Simulation summary

According to ωB97M-V/C-PCM//B3LYP-D4, the aqueous cleavage of the Si-O bond of Si(OSi(OH)3)2(OH)-OSi(OH)3 (a cluster model of SiO2) by HF2⁻ (plus 3 explicit H2O, etchant conc. 1 M, proceeding associatively) (remark: this method missed its lab check) has an overall free-energy barrier ΔG‡ (25 °C, largest climb from the reactants or any earlier minimum) of 53.0 kJ/mol and a log10(k$_{Eyring}$/s⁻¹) per bond at 25 °C with 1 mol/L etchant of 3.5.
According to RPBE, H at the coincidence boundary between Mo (110) and 3C-SiC (111) terminated by Si (0.84 nm² of interface per solute atom, surface cell ratio 6:5, relative rotation 19.5°, residual SiC strain 2.3% / 0.2%) (remark: the same calculation in r2SCAN missed its lab check; an idealized interface, with no sites tried inside the SiC) has a Rice-Wang change in work of separation per solute atom, solute on the Mo fracture surface (negative if embrittling) of -0.72 eV.
At the detailed balance with unit sticking on optB88-vdW//rev-vdW-DF2 level, CH$_{2}$CCH$_{2}$ on Si-terminated tetragonal WSi$_{2}$(112) (remark: the same calculation in rev-vdW-DF2 missed its lab check on binding energies) shows a log10 of the rate constant for desorption in s⁻¹ at 200 °C of -2.2, a log10 of the rate constant for desorption in s⁻¹ at 300 °C of 1.3 and a log10 of the rate constant for desorption in s⁻¹ at 400 °C of 3.7.
At the rev-vdW-DF2 level, the loss of one H atom from adsorbed CH$_{2}$CO to the Ir(111) surface, leaving CHCO* and H* (remark: this method missed its lab check) shows an intrinsic activation energy of the surface step, from the adsorbed reactant of 0.38 eV and a transition-state energy referenced to the vapor-phase reactant of -1.46 eV.
According to rev-vdW-DF2, cyclo[CH(SiH3)CHCHCHCH] adsorbed on Si-terminated MnP-type RhSi(011) (axes b < a < c) (remark: a pose with a barely broken bond is lower; some starts fell apart, so it may be short-lived) has a shortest Si-Rh distance (adsorbate Si, surface Rh) of 2.48 Å, a shortest H-Rh distance (adsorbate H, surface Rh) of 1.77 Å, a shortest C-Si distance (adsorbate C, surface Si) of 1.93 Å, a shortest C-Rh distance (adsorbate C, surface Rh) of 2.37 Å, a longest Si-H bond length in the adsorbate of 1.89 Å and a d(Si–C) in the adsorbate of 1.89 Å.
At the DD-PBE0 level, O interstitial in amorphous InGaZnO$_{4}$ (cooling rate 270 K/ps) (mean across sites, E$_{F}$ at CBM, reservoir ½O$_{2}$) (remark: a learned potential made the glass; not checked against measurements, and a related check on crystals missed) shows a formation energy in charge state 0 of 0.90 eV and a formation energy in charge state -2 of -2.02 eV.
According to B2GP-PLYP-D3(BJ)//ωB97X-D3(BJ), gaseous IrBr2⁻ (triplet, anion of: iridium dibromide) (remark: the singlet is spin-contaminated, so the true gap is probably about twice this) has an electronic energy difference (singlet minus triplet) of 0.43 eV.
At the LAK + Boltzmann transport with a constant mean free path level, Li$_{4}$Ba$_{3}$Bi$_{4}$ [No. 71] (crystal structure from r²SCAN, cell edges a, b, c in order of increasing length) (remark: the same calculation in r2SCAN missed its lab check; without dispersion, so weakly bound layers or chains may lie too far apart; so anisotropic that a polycrystal's value can lie far from the mean) shows an initial slope dρ_H/dB of the ordinary Hall resistivity for B ∥ a at 295 K (negative if electron-like) of 43.1 ×10⁻¹⁰ m³/C, an ordinary Hall coefficient for B ∥ b and ω$_{cτ}$ ≪ 1 at 295 K (R$_{H}$ < 0 for electrons) of 282 ×10⁻¹⁰ m³/C, a low-field ordinary Hall coefficient R$_{H}$ at 295 K for B ∥ c of 27.0 ×10⁻¹⁰ m³/C and an orientationally averaged weak-field ordinary Hall coefficient at 295 K of 117 ×10⁻¹⁰ m³/C.
At the LC-ωPBE-D3(BJ)/SMD//B3LYP-D4 level, the wet-etch step in which aqueous OH⁻ breaks the Si-O bond of the SiO$_{2}$ cluster model Si(OH)$_{3}$-OSi(OH)$_{3}$ (1 further explicit water, etchant at 1 mol/L, associative path) (remark: this method missed its lab check; the change with temperature is unreliable; with so few waters the separated reactants lie too high, so the etchant seems too reactive) shows a log10(k$_{Eyring}$/s⁻¹) per bond at 80 °C with 1 mol/L etchant of 4.6.
According to PBEsol ΔSCF on r²SCAN+rVV10 geometries, a surface Mo atom (bonded to O and 10 Mo, and to 2 C of the adsorbate; 1.0 Å below the adsorbate-free surface's top heavy atom) beside intact adsorbed (benzene)(1,3-cyclohexadiene)ruthenium on Mo(110) slab with a p(2×1) array of O adatoms in threefold-coordinated hollows (½ monolayer) (surface concentration Γ = 0.89 nm⁻²) (remark: its lab check passed, but had no case like this; partly dissociated, with a bond stretched by over 18%; at best metastable, as a reacted form is lower) has a Mo 3d5/2 binding energy (referenced to the Fermi level, calibrated to one measured line) of 227.97 eV and a molybdenum 3d5/2 core-electron binding energy shift (ΔCEBE) from the same level in the substrate of 0.07 eV.
According to ωB97M-V/SMD//B3LYP-D4 with no outer waters, [Pd(C$_{6}$H$_{5}$N$_{3}$)(H$_{2}$O)$_{3}$]2+ in water (square planar, singlet, ligand bound by 1 ring N, protonated at ring N; ligand, in any protonation state: benzotriazole) has an energy of the highest occupied molecular orbital of -9.482 eV, an E$_{LUMO}$ (possibly a diffuse state) of -0.885 eV, a ΔG$_{solv}$ (implicit solvent) of -842.4 kJ/mol and a dipole moment about the center of mass of 8.09 D.
At the rev-vdW-DF2 level, a (111)-oriented Rh$_{2}$Si surface [No. 62] (outer planes as cut: Si/Si/Rh/Rh at depths of 0.0/0.2/0.8/1.0 Å, axes: 5.5 × 3.9 × 7.4 Å) (remark: not checked against measurements) shows an E$_{vac}$ − E$_{F}$ of 5.05 eV.
According to r²SCAN, oxygen vacancy (V_O) in amorphous indium gallium zinc oxide with In:Ga:Zn = 2:1:1 (O-site average, local bonding environment 1 In/1 Ga/2 Zn) (remark: a learned potential made the glass; not checked against measurements) has an E − ⟨E⟩ over O sites at q = +2 of -0.11 eV.
At the DD-PBE0 + transition-state theory with r²SCAN prefactors level, hydrogen interstitial (H_i) in amorphous In-Ga oxide with In:Ga = 1:2 (averaged over samples) (remark: a learned potential made the glass; the activation energy is too high, to judge by measurements) shows a log10 of the defect diffusion coefficient in cm²/s for charge state +1 at 100 °C of -19.8, a log10 of the defect diffusion coefficient in cm²/s for charge state +1 at 200 °C of -15.9, a log10 of the defect diffusion coefficient in cm²/s for charge state +1 at 300 °C of -13.3 and a log10 of the defect diffusion coefficient in cm²/s for charge state +1 at 400 °C of -11.5.
At the detailed balance with unit sticking on r²SCAN+rVV10//rev-vdW-DF2 level, Ru(acac)2(CO)2 adsorbed on Ru(10-15) (acac: acetylacetonate) (remark: the same calculation in rev-vdW-DF2 missed its lab check on binding energies; some starts fell apart, so it may be short-lived) shows a log10 of the rate constant for desorption in s⁻¹ at 200 °C of -23.9, a log10 of the rate constant for desorption in s⁻¹ at 300 °C of -16.0 and a log10 of the rate constant for desorption in s⁻¹ at 400 °C of -10.5.
At the CCSD(T)//ωB97X-D3(BJ) level, the gas-phase ligand exchange RuOF4 + AlH3 → RuH(O)F3 + AlH2F (remark: not checked against measurements; a species has a lower, rearranged form) shows a heat of reaction ΔH at 298 K of -234.1 kJ/mol.